First-principles data

Task: estimate the PET-MAD result for the (010) NiLa2N surface (Cmcm, no. 63).
Answer: non-dissociative CH4 adsorption energy for structures optimised and evaluated with a machine-learning interatomic potential -0.36 eV

Q: What does PET-MAD give for the (010) NiLa2C surface (Cmcm, no. 63)?
A: The non-dissociative CH4 adsorption energy for structures optimised and evaluated with a machine-learning interatomic potential is -0.18 eV.

Task: estimate the PET-MAD result for the (0001) Cu6Pt9Co31Ge2 surface (P3m1, no. 156).
Answer: non-dissociative CH4 adsorption energy for structures optimised and evaluated with a machine-learning interatomic potential -0.15 eV

Task: estimate the PET-MAD result for the (112) Pd4Se surface (P-421c, no. 114).
Answer: non-dissociative CH4 adsorption energy for structures optimised and evaluated with a machine-learning interatomic potential -0.33 eV